DFT results

At the r2SCAN+U level, YbMnF$_{5}$ in C2/c shows a F 2p orbital occupancy per atom of 5.6 and a mean energy of the filled fluorine 2p states measured from the valence band edge of -4.81 eV. At the DFT (r2SCAN) level, ZrTa$_{3}$Ru$_{4}$ in Pmmm shows a Zr 4d orbital occupancy per atom of 3.0, an E$_{F}$-referenced center of mass of the occupied Zr 4d partial DOS of -3.29 eV, a Ta 5d orbital occupancy per atom of 3.7, an E$_{F}$-referenced center of mass of the occupied Ta 5d partial DOS of -3.63 eV, a Ru 4d orbital occupancy per atom of 7.3 and an E$_{F}$-referenced center of mass of the occupied Ru 4d partial DOS of -3.51 eV. According to DFT (r2SCAN), BiAlO$_{3}$ in Pnma has a Bi 6s orbital occupancy per atom of 1.8, a mean energy of the filled bismuth 6s states measured from the valence band edge of -8.47 eV, a Bi 6p orbital occupancy per atom of 1.2, a mean energy of the filled bismuth 6p states measured from the valence band edge of -4.21 eV, an Al 3p orbital occupancy per atom of 0.7 and a mean energy of the filled aluminum 3p states measured from the valence band edge of -5.01 eV. At the r2SCAN+U level, Sm2NiMnO6 in P21/c shows a Sm 5d orbital occupancy per atom of 1.2, a mean energy of the filled samarium 5d states measured from the valence band edge of -3.19 eV, a Ni 3d orbital occupancy per atom of 8.2, a mean energy of the filled nickel 3d states measured from the valence band edge of -2.83 eV, a Mn 3d orbital occupancy per atom of 4.8 and a mean energy of the filled manganese 3d states measured from the valence band edge of -4.02 eV. According to r2SCAN+rVV10, C$_{18}$H$_{26}$N$_{2}$O$_{20}$Yb$_{2}$ in P$\bar{1}$ has a N 2p orbital occupancy per atom of 3.6, a mean energy of the filled nitrogen 2p states measured from the valence band edge of -3.69 eV, a H 1s orbital occupancy per atom of 0.5, a mean energy of the filled hydrogen 1s states measured from the valence band edge of -5.90 eV, an Yb 5d orbital occupancy per atom of 1.1 and a mean energy of the filled ytterbium 5d states measured from the valence band edge of -3.71 eV. According to DFT (r2SCAN), Y$_{2}$Ni$_{3}$Si in P6$_{3}$/mmc has an Y 4d orbital occupancy per atom of 2.3, an E$_{F}$-referenced center of mass of the occupied Y 4d partial DOS of -2.54 eV, a Ni 3d orbital occupancy per atom of 8.8, an E$_{F}$-referenced center of mass of the occupied Ni 3d partial DOS of -2.03 eV, a Si 3p orbital occupancy per atom of 3.2 and an E$_{F}$-referenced center of mass of the occupied Si 3p partial DOS of -3.46 eV. According to DFT (r2SCAN), BaAg$_{2}$Zn$_{3}$ in P6/mmm has a Ba 5p orbital occupancy per atom of 6.0, an E$_{F}$-referenced center of mass of the occupied Ba 5p partial DOS of -13.67 eV, an Ag 4d orbital occupancy per atom of 9.9, an E$_{F}$-referenced center of mass of the occupied Ag 4d partial DOS of -5.15 eV, a Zn 3d orbital occupancy per atom of 10 and an E$_{F}$-referenced center of mass of the occupied Zn 3d partial DOS of -7.47 eV. According to r2SCAN+rVV10, CoOs(NH3)6(SCN)6 in P-1 has a N 2p orbital occupancy per atom of 4.0, a mean energy of the filled nitrogen 2p states measured from the valence band edge of -5.72 eV, a H 1s orbital occupancy per atom of 0.4, a mean energy of the filled hydrogen 1s states measured from the valence band edge of -8.18 eV, a S 3p orbital occupancy per atom of 4.2 and a mean energy of the filled sulfur 3p states measured from the valence band edge of -3.74 eV. According to r2SCAN+rVV10, K$_{2}$TiSeS$_{2}$ in Cmcm has a K 3p orbital occupancy per atom of 6.0, a mean energy of the filled potassium 3p states measured from the valence band edge of -13.49 eV, a Ti 3d orbital occupancy per atom of 2.7, a mean energy of the filled titanium 3d states measured from the valence band edge of -2.38 eV, a Se 4p orbital occupancy per atom of 4.9 and a mean energy of the filled selenium 4p states measured from the valence band edge of -1.46 eV. According to DFT (r2SCAN), Ca$_{8}$MgAg$_{2}$ in Immm has an Ag 4d orbital occupancy per atom of 9.9 and an E$_{F}$-referenced center of mass of the occupied Ag 4d partial DOS of -5.20 eV. According to r2SCAN+U, CsNa$_{2}$Fe$_{3}$(P$_{2}$O$_{7}$)$_{2}$Cl in C2/c has a Cs 5p orbital occupancy per atom of 6.0, a mean energy of the filled cesium 5p states measured from the valence band edge of -7.46 eV, a Fe 3d orbital occupancy per atom of 6.2, a mean energy of the filled iron 3d states measured from the valence band edge of -3.24 eV, a P 3p orbital occupancy per atom of 1.1 and a mean energy of the filled phosphorus 3p states measured from the valence band edge of -6.77 eV. According to DFT (r2SCAN), Hf2CoAl8 in P4/mmm has a Hf 5d orbital occupancy per atom of 3.5, an E$_{F}$-referenced center of mass of the occupied Hf 5d partial DOS of -2.92 eV, a Co 3d orbital occupancy per atom of 8.2, an E$_{F}$-referenced center of mass of the occupied Co 3d partial DOS of -2.14 eV, an Al 3p orbital occupancy per atom of 2.1 and an E$_{F}$-referenced center of mass of the occupied Al 3p partial DOS of -4.08 eV. At the DFT (r2SCAN) level, TlSe-type KInS$_{2}$ shows a K 3p orbital occupancy per atom of 6.0, a mean energy of the filled potassium 3p states measured from the valence band edge of -12.94 eV, an In 5s orbital occupancy per atom of 0.9, a mean energy of the filled indium 5s states measured from the valence band edge of -5.44 eV, an In 5p orbital occupancy per atom of 1.5 and a S 3p orbital occupancy per atom of 4.9. According to r2SCAN+rVV10, C$_{27}$H$_{20}$Br$_{2}$O$_{3}$ in P1 has a C 2p orbital occupancy per atom of 2.8, a mean energy of the filled carbon 2p states measured from the valence band edge of -4.68 eV, a H 1s orbital occupancy per atom of 0.7, a mean energy of the filled hydrogen 1s states measured from the valence band edge of -5.33 eV, an O 2p orbital occupancy per atom of 4.6 and a mean energy of the filled oxygen 2p states measured from the valence band edge of -3.44 eV. According to r2SCAN+rVV10, Tl5InO4 in C2/m has a Tl 6s orbital occupancy per atom of 1.6, a mean energy of the filled thallium 6s states measured from the valence band edge of -4.19 eV, a Tl 6p orbital occupancy per atom of 0.9, a mean energy of the filled thallium 6p states measured from the valence band edge of -3.26 eV, an In 5s orbital occupancy per atom of 0.6 and a mean energy of the filled indium 5s states measured from the valence band edge of -5.00 eV. At the DFT (r2SCAN) level, ZrTaAs in Pnma shows a Zr 4d orbital occupancy per atom of 3.2, an E$_{F}$-referenced center of mass of the occupied Zr 4d partial DOS of -2.59 eV, a Ta 5d orbital occupancy per atom of 4.2, an E$_{F}$-referenced center of mass of the occupied Ta 5d partial DOS of -2.63 eV, an As 4s orbital occupancy per atom of 1.4 and an E$_{F}$-referenced center of mass of the occupied As 4s partial DOS of -12.68 eV. According to r2SCAN+U+rVV10, LiMn$_{5}$Cl$_{12}$ in C2/m has a Mn 3d orbital occupancy per atom of 5.2, a mean energy of the filled manganese 3d states measured from the valence band edge of -3.19 eV, a Cl 3p orbital occupancy per atom of 5.6 and a mean energy of the filled chlorine 3p states measured from the valence band edge of -2.70 eV. At the DFT (r2SCAN) level, Sc$_{2}$TiAl$_{3}$ in Imma shows a Sc 3d orbital occupancy per atom of 2.0, an E$_{F}$-referenced center of mass of the occupied Sc 3d partial DOS of -1.89 eV, a Ti 3d orbital occupancy per atom of 3.0, an E$_{F}$-referenced center of mass of the occupied Ti 3d partial DOS of -1.60 eV, an Al 3p orbital occupancy per atom of 2.4 and an E$_{F}$-referenced center of mass of the occupied Al 3p partial DOS of -2.90 eV. According to DFT (r2SCAN), BaMg2AuIn in I4mm has an In 5p orbital occupancy per atom of 3.3 and an E$_{F}$-referenced center of mass of the occupied In 5p partial DOS of -1.56 eV. At the DFT (r2SCAN) level, La7CoPt4 in Cm shows a La 5d orbital occupancy per atom of 2.1, an E$_{F}$-referenced center of mass of the occupied La 5d partial DOS of -2.23 eV, a La 4f orbital occupancy per atom of 0.2, an E$_{F}$-referenced center of mass of the occupied La 4f partial DOS of -2.20 eV, a Co 3d orbital occupancy per atom of 8.0 and an E$_{F}$-referenced center of mass of the occupied Co 3d partial DOS of -1.50 eV. At the DFT (r2SCAN) level, LaPt$_{3}$Au$_{2}$ in P6/mmm shows a La 5d orbital occupancy per atom of 1.9, an E$_{F}$-referenced center of mass of the occupied La 5d partial DOS of -3.68 eV, a La 4f orbital occupancy per atom of 0.2, an E$_{F}$-referenced center of mass of the occupied La 4f partial DOS of -2.61 eV, a Pt 5d orbital occupancy per atom of 9.1 and an E$_{F}$-referenced center of mass of the occupied Pt 5d partial DOS of -3.03 eV. At the DFT (r2SCAN) level, inverse Heusler Mn$_{2}$NiIn shows an In 5p orbital occupancy per atom of 3.0 and an E$_{F}$-referenced center of mass of the occupied In 5p partial DOS of -3.36 eV. At the DFT (r2SCAN) level, La$_{2}$MgRh$_{3}$Si$_{4}$ in P$\bar{4}$m2 shows a La 5d orbital occupancy per atom of 2.3, an E$_{F}$-referenced center of mass of the occupied La 5d partial DOS of -2.51 eV, a La 4f orbital occupancy per atom of 0.2, an E$_{F}$-referenced center of mass of the occupied La 4f partial DOS of -1.81 eV, a Rh 4d orbital occupancy per atom of 8.4 and an E$_{F}$-referenced center of mass of the occupied Rh 4d partial DOS of -2.71 eV. According to DFT (r2SCAN), Gd$_{2}$Pt$_{4}$ZnSi$_{3}$ in P$\bar{4}$m2 has a Gd 5d orbital occupancy per atom of 2.2, an E$_{F}$-referenced center of mass of the occupied Gd 5d partial DOS of -2.95 eV, a Gd 4f orbital occupancy per atom of 7.1, an E$_{F}$-referenced center of mass of the occupied Gd 4f partial DOS of -5.49 eV, a Pt 5d orbital occupancy per atom of 9.0 and an E$_{F}$-referenced center of mass of the occupied Pt 5d partial DOS of -4.23 eV.